DFT results

1. ordered Zr0.25Hf0.5Ti0.25O2 [P-1]: optB88-vdW energy of mixing from ZrTi3O8 and ZrHf3O8 in the C2/m structure 12.36 meV/atom